Calculated properties

- In3S4 [C2/m]: PBEsol formation energy -0.54 eV/atom
- C6H3F3 [C2/c]: rev-vdW-DF2 formation energy -0.47 eV/atom
- La3O [P6_322]: PBEsol formation energy -1.38 eV/atom
- NbMnRuGa [F-43m]: r2SCAN+rVV10 (remark: doubtful) formation energy -0.29 eV/atom